ZnSnI₄Br₂, sheet by GGA-PBE => electron affinity 5.07 eV
WMoS₂Se₂ (space group Cm, #8), sheet, 1 ML by PBE+D3(BJ) => electron affinity 3.70 eV